Computed values

We ran r²SCAN on HgZnS2 in Pmc2_1 and found that its ν of the strongest IR band is 223 cm-1, its intensity of the strongest IR band is 369 km/mol, its total integrated IR intensity is 1269 km/mol and its ωLO,max is 332 cm-1.